DFT results

1. gas-phase dissociative ionization e⁻ + SiMe3(NHtBu) → SiMe2(NHtBu)⁺ + CH3 + 2 e⁻: PBE0-D3(BJ)//ωB97X-D3(BJ) (remark: not checked against measurements) thermodynamic energy threshold E_thr at 0 K 9.16 eV
2. the gas-phase dissociative electron attachment e⁻ + Hf(MeCp)Me(OMe) → Hf(MeCp)Me⁻ + OCH3: ωB97M-V//ωB97X-D3(BJ) (remark: not checked against measurements) thermodynamic energy threshold E_thr at 0 K 4.82 eV
3. gas-phase dissociative electron attachment e⁻ + CF2CFCF2 → CF2=C=CF2⁻ + F, parent molecule: pentafluoroallyl radical: CCSD(T)//ωB97X-D3(BJ) (remark: not checked against measurements) thermodynamic energy threshold E_thr at 0 K 2.11 eV
4. dissociative electron capture by gaseous PbOF2 to give PbF2⁻ and atomic oxygen: CCSD(T)//ωB97X-D3(BJ) (remark: not checked against measurements) thermodynamic energy threshold E_thr at 0 K -0.66 eV
5. gas-phase dissociative ionization e⁻ + Cu(OiPr) → Cu + OiPr⁺ (rearranged) + 2 e⁻: ωB97M-V//ωB97X-D3(BJ) (remark: not checked against measurements; unsure, as CCSD(T) disagrees) thermodynamic energy threshold E_thr at 0 K 8.20 eV
6. gas-phase DEA channel HfCl3(NC4H8) + e⁻ → HfCl3 + NC4H8⁻, ligand: pyrrolidino: B2GP-PLYP-D3(BJ)//ωB97X-D3(BJ) (remark: not checked against measurements) thermodynamic energy threshold E_thr at 0 K 3.81 eV
7. H⁻ formation from gaseous SiH2ClBr by electron-induced ion-pair dissociation, leaving SiHClBr⁺: B2GP-PLYP-D3(BJ)//ωB97X-D3(BJ) (remark: not checked against measurements) thermodynamic energy threshold E_thr at 0 K 10.91 eV
8. the gas-phase dissociative electron attachment e⁻ + Ir(thd)(CO)2 → Ir(CO)2 + thd⁻, thd: 2,2,6,6-tetramethyl-3,5-heptanedionato: ωB97M-V//ωB97X-D3(BJ) (remark: not checked against measurements) thermodynamic energy threshold E_thr at 0 K 1.67 eV
9. gas-phase dissociative ionization e⁻ + InH2(NMe2) → InH(NMe2) + H⁺ + 2 e⁻: B2GP-PLYP-D3(BJ)//ωB97X-D3(BJ) (remark: not checked against measurements) thermodynamic energy threshold E_thr at 0 K 16.55 eV
10. the gas-phase dissociative ionization e⁻ + NiOBr → NiBr + O⁺ + 2 e⁻: ωB97M-V//ωB97X-D3(BJ) (remark: not checked against measurements; the double hybrid and the other functionals disagree) thermodynamic energy threshold E_thr at 0 K 16.91 eV
11. gas-phase ion-pair formation e⁻ + V(NEtMe) → V⁻ + NEtMe⁺ (rearranged) + e⁻: PBE0-D3(BJ)//ωB97X-D3(BJ) (remark: not checked against measurements) thermodynamic energy threshold E_thr at 0 K 7.76 eV
12. gas-phase dissociative ionization e⁻ + RhMe(CO)4 → Rh(CO)4⁺ + CH3 + 2 e⁻: ωB97M-V//ωB97X-D3(BJ) (remark: not checked against measurements) thermodynamic energy threshold E_thr at 0 K 8.45 eV
13. electron-impact ion-pair formation from gas-phase SnH2(NH3) producing SnH2⁻ and NH3⁺: CCSD(T)//ωB97X-D3(BJ) (remark: not checked against measurements) thermodynamic energy threshold E_thr at 0 K 9.75 eV
14. gas-phase DEA channel TiCl3(OH) + e⁻ → TiCl3 + OH⁻: B2GP-PLYP-D3(BJ)//ωB97X-D3(BJ) (remark: not checked against measurements) thermodynamic energy threshold E_thr at 0 K 2.77 eV
15. the gas-phase dissociative ionization e⁻ + Ru(CO)4(N2) → Ru(CO)3(N2) + CO⁺ + 2 e⁻: ωB97M-V//ωB97X-D3(BJ) (remark: not checked against measurements) thermodynamic energy threshold E_thr at 0 K 15.32 eV
16. gas-phase electron-impact dissociative ionization e + MoOClBr → MoClBr⁺ + O + 2e: r2SCAN-D4//ωB97X-D3(BJ) (remark: not checked against measurements) thermodynamic energy threshold E_thr at 0 K 15.17 eV
17. gas-phase dissociative electron attachment e⁻ + Al(OEt) → Al + OEt⁻: B2GP-PLYP-D3(BJ)//ωB97X-D3(BJ) (remark: not checked against measurements) thermodynamic energy threshold E_thr at 0 K 3.43 eV
18. the gas-phase dissociative electron attachment e⁻ + WF(OH) → W(OH) + F⁻: ωB97M-V//ωB97X-D3(BJ) (remark: not checked against measurements; a ground state's spin is unsure) thermodynamic energy threshold E_thr at 0 K 3.06 eV
19. gas-phase dissociative electron attachment e⁻ + TaCl5(NHMe2) → TaCl4(NHMe2) + Cl⁻: r2SCAN-D4//ωB97X-D3(BJ) (remark: not checked against measurements) thermodynamic energy threshold E_thr at 0 K 0.29 eV
20. the gas-phase dissociative electron attachment e⁻ + HfCl2(OH)2 → HfCl2(OH)⁻ + OH: CCSD(T)//ωB97X-D3(BJ) (remark: not checked against measurements) thermodynamic energy threshold E_thr at 0 K 4.59 eV
21. gas-phase DEA channel SiCl3(NCO) + e⁻ → SiCl3 + NCO⁻: B2GP-PLYP-D3(BJ)//ωB97X-D3(BJ) (remark: not checked against measurements) thermodynamic energy threshold E_thr at 0 K 1.56 eV
22. the gas-phase dissociative ionization e⁻ + SnCpMe3 → SnCpMe2 + CH3⁺ + 2 e⁻: ωB97M-V//ωB97X-D3(BJ) (remark: not checked against measurements) thermodynamic energy threshold E_thr at 0 K 12.66 eV
23. the gas-phase dissociative electron attachment e⁻ + AlH2Me → AlH2 + CH3⁻: r2SCAN-D4//ωB97X-D3(BJ) (remark: not checked against measurements) thermodynamic energy threshold E_thr at 0 K 3.35 eV
24. formation of CHF2⁻ and neutral CHF2 by electron attachment to gas-phase CHF2CHF2, parent molecule: 1,1,2,2-tetrafluoroethane: PBE0-D3(BJ)//ωB97X-D3(BJ) (remark: not checked against measurements) thermodynamic energy threshold E_thr at 0 K 3.31 eV